Calculated properties

According to r2SCAN+rVV10, CH8BeF4LiNO (P2_1/c) has a ⟨q_Bader⟩(F) of -0.89 e. At the r²SCAN level, Rb2WO2F4 (C2/m) shows a ⟨q_Bader⟩(Rb) of 0.91 e, a ⟨q_Bader⟩(W) of 3.24 e, a ⟨q_Bader⟩(O) of -1.11 e and a ⟨q_Bader⟩(F) of -0.71 e. According to r²SCAN, Mg2AgGa2 (P4/mbm) has a ⟨q_Bader⟩(Mg) of 1.55 e, a ⟨q_Bader⟩(Ag) of -0.83 e and a ⟨q_Bader⟩(Ga) of -1.14 e. According to r2SCAN+rVV10, C8H7IO2Ru (P-1) has a ⟨q_Bader⟩(Ru) of 0.81 e, a ⟨q_Bader⟩(H) of 0.09 e, a ⟨q_Bader⟩(C) of 0.17 e, a ⟨q_Bader⟩(O) of -1.20 e and a ⟨q_Bader⟩(I) of -0.41 e.